DFT results

| crystal | symmetry | theory | interband ε2 (3 eV) | interband ε2 (5 eV) |
|---|---|---|---|---|
| AgCuMg₂ | P4/mmm, no. 123 | r2SCAN | 3.8 | 2.6 |